Calculated properties

| formula | space group | case | functional | remark | result |
|---|---|---|---|---|---|
| hydroxylated hexagonal La₂O₃(0001) (10.0 OH/nm²) | - | N atom (in C6H18N3Zr; bonded to 2 C and Zr; accepting an H bond from O; one of 3 alike) of the adsorbed product of the step O-H* + Zr(NMe2)4 → O-Zr(NMe2)3* + HNMe2, adsorbed at an areal density of 0.83/nm² | HSE06 ΔSCF on r2SCAN+rVV10 geometries | not checked against measurements; one of several forms of this termination; the surface is metastable, as it has a lower form; the product may have lower forms; a little less sure, as it converged slowly | ΔE_b(N 1s) vs. gas-phase Zr[N(CH3)2]4 (N bonded to 2 C and Zr) -1.90 eV |
| TaC | Fm-3m | - | PBEsol on rescaled r2SCAN geometries | not checked against measurements | ballistic conductance per cross-sectional area of the bulk crystal for [100] transport at 300 K 0.951 ×10¹⁵ S/m² |
| GaAl7N8 | Cm | Bi on Al's site, an ordered alloy, on the 4b site with 4 N neighbours at a mean 1.89 Å | r2SCAN with HSE06 band edges | spin-orbit coupling matters here, and is left out; a charge may not be stable; the host's gap may be too narrow | (1-/2-) charge transition level above the VBM 5.13 eV; (1-/2-) charge transition level below the CBM 0.10 eV |
| fluorinated (010)-oriented beta-phase Ga₂O₃, fluorine areal density 11.6×10¹⁴ cm⁻² | - | reaction Ga(CF3COO)2* + F* → Ga vacancy + GaF(CF3COO)2(g) at a top Ga atom (originally bonded to 3 F and 2 O), 1.37 nm² slab cell | rev-vdW-DF2//r2SCAN+rVV10 | not checked against measurements; the surface is metastable, as it has a lower form | energy cost of releasing the etch product from the surface into the gas phase 4.76 eV |
| α-cristobalite SiO2(101) with 4.9 single silanols per nm² | - | band of the antisymmetric Si-O stretch of O bonded to two Si (one mode per cell) at the reacting site before the step O-SiMe3* + BCl3 → O-BCl2* + SiMe3Cl (earlier: SiMe3(NMe2) binds at O-H and loses NMe2 as HNMe2), 1.6 nm² cell | rev-vdW-DF2 | such values missed their lab check in r2SCAN+rVV10 | harmonic frequency 1043 cm^-1 |
| Si(100)-(2×1), with one OH and one H on each dimer, and every OH on the same side of the row | - | N atom (in a molecule with no bond to the surface; bonded to 2 H and C; accepting an H bond from O, donating an H bond to O) of intact adsorbed BuNH2, coverage 0.85 per nm² | PBEsol ΔSCF on r2SCAN+rVV10 geometries | the surface is metastable, as it has a lower form | N 1s core ionization energy (relative to the vacuum level of the surface with no adsorbate, calibrated using one experimental peak) 403.63 eV |
| gas-phase dissociative ionization e⁻ + SbMe2(OiPr) → SbMe2⁺ + OiPr + 2 e⁻ | - | - | r2SCAN-D4//ωB97X-D3(BJ) | not checked against measurements | minimum energy thermochemically required for the reaction at 0 K 10.46 eV |
| 4H-SiC | P63mc | Pt on Si's site, 4H polytype, charge -2, spin 1, on the hexagonal site of Si, about C3v symmetry, nucleus: C with 3 Si at 1.80 to 1.81 Å and 1 Pt at 2.13 Å, 2.13 Å from the atom with the most spin | r2SCAN on HSE06 geometries | the ground state is unsure; in a test radical the isotropic part was over 25% off the all-electron value | A_iso(¹³C) -3.06 MHz; ¹³C anisotropic hyperfine parameter b (A∥ = a + 2b) -0.66 MHz |
| calcium- and zirconium-codoped wurtzite AlN, with 8.33% and 8.33% of cation sites occupied, respectively | - | ε = -1% (biaxial), (0001) film, Al₄₀Ca₄Zr₄N₄₈ SQS supercell, collective wurtzite-to-wurtzite inversion via the layered-hexagonal geometry | LDA | not checked against measurements | polarisation switching barrier 395.8 meV per formula unit; end-point energy difference of the switching path (final minus initial) at fixed dopant arrangement 16.1 meV per formula unit; ferroelectric polarization P_s along c, half of the total reversal 2P_s 128.4 μC/cm² |
| O DB with three Hf back bonds near the amorphous HfO₂/monolayer WS₂ interface | - | 1.8 Å into the amorphous HfO2 from interface 1, total charge 0, reaction: O-H → bare O + H on a nearby anion | HISS + transition-state theory with a kT/h prefactor | one path at one site in one model; not checked against measurements | log10 of the zero-point-energy-corrected forward reaction frequency in Hz (s⁻¹) at 125 °C 5.6; log10 of the zero-point-energy-corrected forward reaction frequency in Hz (s⁻¹) at 400 °C 8.8; common logarithm of the zero-point-corrected back-reaction rate in s⁻¹ at 125 °C -0.8; common logarithm of the zero-point-corrected back-reaction rate in s⁻¹ at 400 °C 5.1 |
| aluminum nitride (AlN) | - | complex of an yttrium dopant on an aluminum site and a native nitrogen interstitial, +2 charge state, S = 1/2, symmetry close to C1 | HSE06 | - | summed spin population Σρ(Al) 0.07 electrons; summed spin population Σρ(N) 0.92 electrons; summed spin population Σρ(Y) 0.01 electrons |
| Pd at the coincidence interface of Mo(110) with O-terminated α-quartz SiO2(0001) | - | substituting on the most open Mo site, one solute atom per 1.19 nm², matched at 17:6 surface cells, rotated by 4.7°, SiO2 strained by -0.9% and -4.3% | r2SCAN | not checked against measurements; an idealized interface, with no sites tried inside the SiO2; the partner has distorted | E_seg vs. substitutional solute in bulk Mo (E_seg < 0: segregation favored) -0.25 eV |